## amorphous 2:1:3 indium-gallium-zinc oxide, In atom (neighbours O at 2.13, 2.16, 2.19, 2.25 and 2.27 Å; H at 1.92 Å; nearest metal Zn at 3.20 Å; 1.92 Å from the defect) at an O vacancy holding two H (charge +2; as one H on metal and a hydroxyl; the missing O was bonded to 3 In and 1 Zn; nearest metals In at 2.1 Å, In at 2.1 Å, Zn at 2.5 Å, In at 2.6 Å and Zn at 3.2 Å)
r2SCAN ΔSCF results
remark: not checked against measurements; a learned potential made the glass; without the cell's charged background, about 0.2 eV higher per unit of positive charge
core-level In 3d binding-energy shift (relative to its element's mean in the defect-free film): 0.33 eV

## amorphous 2:1:1 indium-gallium-zinc oxide, nearest metal to an H on metal at an O vacancy holding two H (charge 0)
HSE06 ΔSCF on r2SCAN geometries results
remark: not checked against measurements; a learned potential made the glass; some sites include a lasting rearrangement of the glass
core-level In 3d binding-energy shift (relative to its element's mean in the defect-free film, mean over 8 sites where that is In): 0.21 eV
core-level In 3d binding-energy shift (relative to its element's mean in the defect-free film, lowest of 8 sites where that is In): -0.14 eV

## amorphous 2:3:1 indium-gallium-zinc oxide, In atom (neighbours O at 2.13, 2.14, 2.14, 2.21 and 2.21 Å; H at 1.92 Å; nearest metal Ga at 3.17 Å; 1.92 Å from the defect) at interstitial H (charge -1; as H on metal; nearest metals In at 1.9 Å, In at 1.9 Å, In at 2.8 Å, Ga at 3.0 Å and Ga at 3.1 Å)
r2SCAN ΔSCF results
remark: not checked against measurements; a learned potential made the glass; usually not the lowest form at this charge; includes a lasting rearrangement of the glass; without the cell's charged background, about 0.2 eV higher per unit of positive charge
core-level In 3d binding-energy shift (relative to its element's mean in the defect-free film): -0.54 eV

## amorphous In2O3, In atom (with a share of the trapped electrons; neighbours O at 2.12, 2.13, 2.19 and 2.38 Å; nearest metal In at 2.77 Å; 4.03 Å from the defect) at interstitial H (charge -1; as a hydroxyl; nearest metals In at 2.7 Å, In at 2.8 Å, In at 2.9 Å, In at 3.2 Å and In at 3.7 Å)
r2SCAN ΔSCF results
remark: not checked against measurements; a learned potential made the glass; metals trap two of the electrons, and in HSE06 such forms are almost never as stable as charge +1; without the cell's charged background, about 0.2 eV higher per unit of positive charge
core-level In 3d binding-energy shift (relative to its element's mean in the defect-free film): -0.06 eV

## amorphous 3:1:2 indium-gallium-zinc oxide, In atom (neighbours O at 2.14, 2.23, 2.24, 2.24 and 2.42 Å; H at 1.81 Å; nearest metal Zn at 3.01 Å; 1.8 Å from the defect) at an O vacancy with one H 2.1 Å away (charge -1; as H on metal; the missing O was bonded to 3 In; the metals nearest to the vacant site are In at 1.8 Å, In at 2.1 Å, In at 2.5 Å, In at 3.7 Å and In at 3.7 Å)
r2SCAN ΔSCF results
remark: not checked against measurements; a learned potential made the glass; the structure isn't a minimum in HSE06; it may ionize in a larger cell; metals trap two of the electrons, and in HSE06 such forms are almost never as stable as charge +1; without the cell's charged background, about 0.2 eV higher per unit of positive charge
core-level In 3d binding-energy shift (relative to its element's mean in the defect-free film): -0.11 eV

## amorphous In-Ga-Zn oxide (In:Ga:Zn = 10:1:1), In atom (with a share of the trapped electrons; neighbours O at 2.09, 2.12, 2.12 and 2.20 Å; nearest metal Ga at 2.81 Å; 2.05 Å from the defect) at an O vacancy with one H 2.5 Å away (charge -1; as H on metal; the missing O was bonded to 3 In and 1 Ga; the metals nearest to the vacant site are Ga at 1.6 Å, In at 2.1 Å, In at 2.2 Å, In at 2.4 Å and In at 3.6 Å)
r2SCAN ΔSCF results
remark: not checked against measurements; a learned potential made the glass; the structure isn't a minimum in HSE06; metals trap two of the electrons, and in HSE06 such forms are almost never as stable as charge +1; without the cell's charged background, about 0.2 eV higher per unit of positive charge
core-level In 3d binding-energy shift (relative to its element's mean in the defect-free film): -0.16 eV

## amorphous ternary oxide containing indium and gallium in a mole ratio of 2 to 1, In atom (with a share of the trapped electrons; neighbours O at 2.09, 2.11, 2.14 and 2.45 Å; nearest metal In at 2.81 Å; 3.11 Å from the defect) at interstitial H (charge -1; as a hydroxyl; nearest metals Ga at 2.4 Å, In at 2.6 Å, Ga at 2.8 Å, In at 3.0 Å and In at 3.1 Å)
LAK ΔSCF on r2SCAN geometries results
remark: not checked against measurements; a learned potential made the glass; metals trap two of the electrons, and in HSE06 such forms are almost never as stable as charge +1; without the cell's charged background, about 0.2 eV higher per unit of positive charge
core-level In 3d binding-energy shift (relative to its element's mean in the defect-free film): -0.35 eV

## overlayer of Al2O3 on (001)-oriented InP terminated by indium atoms, In atom (bonded to 1 O at 2.07 Å and 2 P at 2.46 to 2.55 Å; 0.0 Å from the defect's centre; 0.9 Å into the InP from the interface) at an In dangling bond (backed by two P and one O) (charge +1; 0.9 Å into the InP from the interface) in a stack
HSE06 ΔSCF results
remark: atoms' shifts narrowly missed their lab check; one small model of the interface; includes a wider rearrangement of the stack
core-level In 3d binding-energy shift (relative to the same atom without the defect): 1.01 eV

## model 2 of the amorphous SiO2/amorphous InGaZnO4 heterostructure, In atom (bonded to 5 O at 2.05 to 2.21 Å; 1.8 Å from the defect's centre; 1.4 Å into the amorphous InGaZnO4 from the interface) at a Ga vacancy with added H (charge -2; 1.1 Å into the amorphous InGaZnO4 from the interface) in a stack
PBEsol ΔSCF on HSE06 geometries results
remark: atoms' shifts narrowly missed their lab check; one small model of the interface; includes a wider rearrangement of the stack; atoms move off their sites
core-level In 3d binding-energy shift (relative to the mean line inside the amorphous InGaZnO4 without the defect): -0.33 eV
initial-state part of the In 3d shift (relative to the mean line inside the amorphous InGaZnO4 without the defect): -0.52 eV
final-state (screening) part of the In 3d shift (relative to the mean line inside the amorphous InGaZnO4 without the defect): 0.19 eV

## amorphous 4:1:1 indium-gallium-zinc oxide, In atom (neighbours O at 2.04, 2.09, 2.15 and 2.16 Å; H at 1.86 Å; nearest metal Ga at 3.15 Å; 1.86 Å from the defect) at interstitial H (charge -1; as H on metal; nearest metals In at 1.9 Å, In at 2.0 Å, In at 2.7 Å, In at 2.9 Å and In at 3.5 Å)
HSE06 ΔSCF on r2SCAN geometries results
remark: not checked against measurements; a learned potential made the glass; usually not the lowest form at this charge; without the cell's charged background, about 0.2 eV higher per unit of positive charge
core-level In 3d binding-energy shift (relative to its element's mean in the defect-free film): -0.06 eV

## amorphous ternary oxide containing indium and zinc in a mole ratio of 2 to 1, In atom (with a share of the trapped electrons; neighbours O at 2.11, 2.13 and 2.25 Å; nearest metal In at 2.80 Å; 1.73 Å from the defect) at an O vacancy (charge 0; the missing O was bonded to 3 In; nearest metals In at 1.7 Å, In at 2.3 Å, In at 2.5 Å, In at 3.0 Å and In at 3.2 Å)
r2SCAN ΔSCF results
remark: not checked against measurements; a learned potential made the glass; the structure isn't a minimum in HSE06
core-level In 3d binding-energy shift (relative to its element's mean in the defect-free film): -0.01 eV

## amorphous 3:1:1 indium-gallium-zinc oxide, In atom (with a share of the trapped electrons; neighbours O at 2.17, 2.22, 2.26, 2.29 and 2.34 Å; nearest metal In at 2.86 Å; 1.82 Å from the defect) at an O vacancy with one H 2.8 Å away (charge -1; as H on metal; the missing O was bonded to 3 In; the metals nearest to the vacant site are In at 1.6 Å, In at 1.8 Å, In at 2.3 Å, In at 3.2 Å and Ga at 3.6 Å)
r2SCAN ΔSCF results
remark: not checked against measurements; a learned potential made the glass; it may ionize in a larger cell; metals trap two of the electrons, and in HSE06 such forms are almost never as stable as charge +1; without the cell's charged background, about 0.2 eV higher per unit of positive charge
core-level In 3d binding-energy shift (relative to its element's mean in the defect-free film): -0.35 eV

## amorphous In-Zn oxide (In:Zn = 5:1), In atom (with a share of the trapped electrons; neighbours O at 2.14, 2.18, 2.23, 2.32 and 2.45 Å; nearest metal In at 3.03 Å; 2.69 Å from the defect) at interstitial H (charge -1; as a hydroxyl; nearest metals In at 2.6 Å, In at 2.7 Å, In at 2.7 Å, In at 3.0 Å and In at 3.1 Å)
HSE06 ΔSCF on r2SCAN geometries results
remark: not checked against measurements; a learned potential made the glass; it may ionize in a larger cell; metals trap two of the electrons, and in HSE06 such forms are almost never as stable as charge +1; includes a lasting rearrangement of the glass; without the cell's charged background, about 0.2 eV higher per unit of positive charge
core-level In 3d binding-energy shift (relative to its element's mean in the defect-free film): -0.65 eV

## amorphous In-Zn oxide (In:Zn = 1:1), In atom (neighbours O at 2.10, 2.11, 2.12, 2.15 and 2.17 Å; nearest metal Zn at 3.09 Å; 2.48 Å from the defect) at an O vacancy (charge +2; the missing O was bonded to 3 In and 1 Zn; nearest metals In at 2.0 Å, Zn at 2.2 Å, In at 2.4 Å, In at 2.5 Å and In at 3.5 Å)
HSE06 ΔSCF on r2SCAN geometries results
remark: not checked against measurements; a learned potential made the glass; without the cell's charged background, about 0.2 eV higher per unit of positive charge
core-level In 3d binding-energy shift (relative to its element's mean in the defect-free film): 0.51 eV

## amorphous 1:3:6 indium-gallium-zinc oxide, In atom (neighbours O at 2.05, 2.05, 2.10 and 2.17 Å; nearest metal Ga at 3.22 Å; 2.55 Å from the defect) at an O vacancy (charge +2; the missing O was bonded to 3 In and 1 Zn; nearest metals Zn at 2.4 Å, In at 2.4 Å, In at 2.5 Å, In at 2.7 Å and In at 2.9 Å)
HSE06 ΔSCF on r2SCAN geometries results
remark: not checked against measurements; a learned potential made the glass; includes a lasting rearrangement of the glass; without the cell's charged background, about 0.2 eV higher per unit of positive charge
core-level In 3d binding-energy shift (relative to its element's mean in the defect-free film): 0.77 eV

## amorphous 3:2:1 indium-gallium-zinc oxide, nearest metal to an H on metal at an O vacancy holding two H (charge 0)
LAK ΔSCF on r2SCAN geometries results
remark: not checked against measurements; a learned potential made the glass
core-level In 3d binding-energy shift (relative to its element's mean in the defect-free film, mean over 6 sites where that is In): -0.08 eV
core-level In 3d binding-energy shift (relative to its element's mean in the defect-free film, lowest of 6 sites where that is In): -0.78 eV
core-level In 3d binding-energy shift (relative to its element's mean in the defect-free film, highest of 6 sites where that is In): 0.65 eV
scatter (1σ) of the core-level In 3d binding-energy shift (over 6 sites where that is In): 0.48 eV

## amorphous 1:3:2 indium-gallium-zinc oxide, In atom (with a share of the trapped electrons; neighbours O at 2.23, 2.24, 2.25, 2.25 and 2.46 Å; nearest metal Ga at 2.57 Å; 3.62 Å from the defect) at interstitial H (charge -1; as a hydroxyl; nearest metals Ga at 2.3 Å, Zn at 2.4 Å, Zn at 2.7 Å, In at 2.8 Å and Ga at 2.8 Å)
LAK ΔSCF on r2SCAN geometries results
remark: not checked against measurements; a learned potential made the glass; metals trap two of the electrons, and in HSE06 such forms are almost never as stable as charge +1; includes a lasting rearrangement of the glass; without the cell's charged background, about 0.2 eV higher per unit of positive charge
core-level In 3d binding-energy shift (relative to its element's mean in the defect-free film): 0.04 eV

## amorphous Al2O3 on amorphous InGaZnO4, In atom (bonded to 5 O at 2.06 to 2.22 Å; 3.3 Å from the defect's centre; 1.3 Å into the amorphous InGaZnO4 from the interface) at an O vacancy with added S (charge +2; 0.7 Å into the amorphous InGaZnO4 from the interface) in a stack
HSE06 ΔSCF results
remark: atoms' shifts narrowly missed their lab check; one small model of the interface; includes a wider rearrangement of the stack; atoms move off their sites
core-level In 3d binding-energy shift (relative to the same atom without the defect): 0.14 eV

## amorphous ternary oxide containing indium and zinc in a mole ratio of 1 to 2, In atom (neighbours O at 2.09, 2.17, 2.17, 2.17 and 2.39 Å; H at 1.92 Å; nearest metal Zn at 2.86 Å; 1.92 Å from the defect) at interstitial H (charge -1; as H on metal; nearest metals In at 1.9 Å, In at 2.0 Å, Zn at 2.8 Å, In at 2.9 Å and Zn at 3.1 Å)
r2SCAN ΔSCF results
remark: not checked against measurements; a learned potential made the glass; usually not the lowest form at this charge; without the cell's charged background, about 0.2 eV higher per unit of positive charge
core-level In 3d binding-energy shift (relative to its element's mean in the defect-free film): -0.27 eV

## all-amorphous HfO2-on-In2O3 stack, In atom (bonded to 4 O at 2.04 to 2.12 Å and 1 F at 2.21 Å; bonded to the added F; 0.7 Å into the amorphous HfO2 from the interface) at an O vacancy with added F (charge +1; 2.3 Å into the amorphous HfO2 from the interface) in a stack
r2SCAN ΔSCF on HSE06 geometries results
remark: atoms' shifts narrowly missed their lab check; one small model of the interface
core-level In 3d binding-energy shift (relative to the same atom without the defect): 0.49 eV

## CuAu-I ordered InGaAs2 in P-4m2, Zn on Ga's site next to a vacancy of As, In and Ga in alternate (001) planes (the real alloy is mostly random), charge +2, atom: In with 3 As at 2.57 to 2.58 Å, 3.1 Å from the defect
HSE06 ΔSCF on r2SCAN geometries results
remark: such values missed their lab check, which had only other elements; one k-point can split like atoms by about 0.3 eV
core-level In 3d binding-energy shift (relative to the perfect crystal): 1.06 eV

## amorphous 1:1:4 indium-gallium-zinc oxide, In atom (with a share of the trapped electrons; neighbours O at 2.13, 2.13 and 2.18 Å; nearest metal Ga at 2.65 Å; 3.42 Å from the defect) at interstitial H (charge -1; as a hydroxyl; nearest metals Zn at 2.5 Å, Zn at 2.7 Å, Zn at 2.8 Å, Zn at 2.8 Å and Ga at 3.0 Å)
LAK ΔSCF on r2SCAN geometries results
remark: not checked against measurements; a learned potential made the glass; metals trap two of the electrons, and in HSE06 such forms are almost never as stable as charge +1; without the cell's charged background, about 0.2 eV higher per unit of positive charge
core-level In 3d binding-energy shift (relative to its element's mean in the defect-free film): 0.14 eV

## amorphous Al2O3 on amorphous In3GaZn2O8, In atom (bonded to 4 O at 2.06 to 2.35 Å and 1 C at 2.17 Å; bonded to the added C; 0.8 Å into the amorphous In3GaZn2O8 from the interface) at C on O's site with added H (charge +5; 0.7 Å into the amorphous In3GaZn2O8 from the interface) in a stack
PBEsol ΔSCF on HSE06 geometries results
remark: atoms' shifts narrowly missed their lab check; one small model of the interface; includes a wider rearrangement of the stack; an unsure alignment; atoms move off their sites
core-level In 3d binding-energy shift (relative to the same atom without the defect): 0.37 eV
initial-state part of the In 3d shift (relative to the same atom without the defect): 0.53 eV
final-state (screening) part of the In 3d shift (relative to the same atom without the defect): -0.16 eV

## amorphous 1:2:1 indium-gallium-zinc oxide, In atom (neighbours O at 2.02, 2.14, 2.16, 2.21 and 2.25 Å; nearest metal Ga at 3.27 Å), melt-quench model no. 6, without defects
r2SCAN ΔSCF results
remark: not checked against measurements; a learned potential made the glass
core-level In 3d binding-energy shift (relative to its element's mean in the defect-free film): 0.03 eV

## low-density amorphous InGaZnO4 (4.75 g/cm³), metal with a share of the trapped electrons at interstitial H (charge -1; with two electrons trapped on metals)
r2SCAN ΔSCF results
remark: not checked against measurements; a learned potential made the glass; without the cell's charged background, about 0.2 eV higher per unit of positive charge; some sites may ionize in a larger cell; some sites include a lasting rearrangement of the glass; most sites are probably less stable than at charge +1
core-level In 3d binding-energy shift (relative to its element's mean in the defect-free film, mean over 33 sites where that is In): -0.58 eV
core-level In 3d binding-energy shift (relative to its element's mean in the defect-free film, lowest of 33 sites where that is In): -1.55 eV
core-level In 3d binding-energy shift (relative to its element's mean in the defect-free film, highest of 33 sites where that is In): 0.01 eV
core-level In 3d binding-energy shift (relative to its element's mean in the defect-free film, mean over the 18 sites where it's bonded to 3 O): -0.56 eV

## amorphous 1:4:1 indium-gallium-zinc oxide, In atom (neighbours O at 2.03, 2.13, 2.22, 2.26, 2.41 and 2.41 Å; nearest metal Ga at 3.00 Å), melt-quench model no. 4, without defects
r2SCAN ΔSCF results
remark: not checked against measurements; a learned potential made the glass
core-level In 3d binding-energy shift (relative to its element's mean in the defect-free film): 0.39 eV

## amorphous 5:1:3 indium-gallium-zinc oxide, In atom (neighbours O at 2.07, 2.09, 2.14 and 2.24 Å; H at 1.80 Å; nearest metal Zn at 2.92 Å; 1.8 Å from the defect) at interstitial H (charge -1; as H on metal; nearest metals In at 1.8 Å, In at 1.9 Å, Zn at 2.8 Å, Ga at 2.9 Å and Zn at 3.2 Å)
LAK ΔSCF on r2SCAN geometries results
remark: not checked against measurements; a learned potential made the glass; usually not the lowest form at this charge; without the cell's charged background, about 0.2 eV higher per unit of positive charge
core-level In 3d binding-energy shift (relative to its element's mean in the defect-free film): -0.15 eV

## amorphous ternary oxide containing indium and gallium in a mole ratio of 1 to 2, In atom (neighbours O at 2.07, 2.12, 2.14, 2.19 and 2.26 Å; nearest metal Ga at 2.95 Å; 2.86 Å from the defect) at interstitial H (charge +1; as a hydroxyl; nearest metals Ga at 2.5 Å, In at 2.9 Å, In at 2.9 Å, Ga at 3.0 Å and Ga at 3.2 Å)
LAK ΔSCF on r2SCAN geometries results
remark: not checked against measurements; a learned potential made the glass; the structure isn't a minimum in HSE06; without the cell's charged background, about 0.2 eV higher per unit of positive charge
core-level In 3d binding-energy shift (relative to its element's mean in the defect-free film): 0.17 eV